DFT results

crystal, symmetry, case, functional, remark, workfunction [eV]
TiNi2Al5, I4/mmm, "(100) surface, 3.9 Å film", r2SCAN+rVV10, -, 4.5
Ir5MoTi4(110) slab, "P4/mmm, tetragonal", thickness t = 8.1 Å, r2SCAN+SOC, -, 4.4
InAgPtSc(110) slab, "F-43m, cubic", thickness t = 7.0 Å, r2SCAN+SOC, -, 4.2
MnTaTi, -, "(110) slab, with a thickness of about 11 Å", HSE06, -, 4.5
Pt2Ir, -, "(10-10) slab, t_film ≈ 12 Å, surface ∥ parent {211}_cubic, outermost Pt → Ni", LDA, -, 5.0
InCu2Pd8(001) slab, "C2/m, monoclinic", thickness t = 11.8 Å, r2SCAN+rVV10, -, 4.8
Ti3Sc(001) slab, "Cmcm, orthorhombic", thickness t = 7.0 Å, TM, -, 4.2
CaCrO3, -, "(001) film, about 8 Å thick", PBEsol, not the ground state, 4.7
Bi2SnBa, -, "(001) slab, ~9 Å thick, indexed on the ordered crystal's axes, outermost Bi replaced by Sb", rMS-RPBEl, -, 3.4
SnLa, -, "(001) slab, ~13 Å thick, outermost La replaced by Ba", HSE06, -, 2.6
orthorhombic Pt3Si(100) slab, -, thickness t = 5.5 Å, PBEsol, -, 5.0
SnAuPdSb, -, "(11-20) slab, with a thickness of about 8 Å", optB88-vdW, -, 4.7